Simulation summary

We ran r²SCAN on Ge5O8 (space group P21/c) and found that its magnetic moment per atom is 0.00 μB per atom.